Sc3PbO (111) (#221) by r2SCAN+rVV10 => surface energy 1.03 J/m2
Y2Th (#166) by r2SCAN meta-GGA => formation energy 0.01 eV/atom